DFT results

When an O atom (bonded to 1 In, 1 Ga and 1 Zn; 3.65 Å from the defect) at an O vacancy (charge +2; the missing O was bonded to 1 Ga and 2 Zn; nearest metals Zn at 2.3 Å, Ga at 2.3 Å, Ga at 3.0 Å, Zn at 3.2 Å and Ga at 3.8 Å) in amorphous InGaZnO4 of low density (5.53 g/cm³) is calculated with r2SCAN (remark: such values missed their lab check; a learned potential made the glass; includes a lasting rearrangement of the glass), the NQCC C_Q for ¹⁷O is 3.83 MHz and the quadrupolar asymmetry parameter ηQ is 0.12.